First-principles data

| Crystal | Space group | System | Functional | Remark | Result |
|---|---|---|---|---|---|
| CrMn3Ni2 | Amm2 | pressure: 12 GPa | PBEsol | - | volume 10.0 Å³/atom |
| Ga4P3As | R3m | - | LDA | doubtful | mean electron effective mass 0.31 m_e |
| LuCr4Cu3O12 | Im-3 | - | HSE06 | doubtful | calculated band gap 0.00 eV |
| NbMnIrAl | F-43m | - | HSE06 | - | lowest optical phonon at the zone centre (negative if imaginary) 207.4 cm⁻¹ |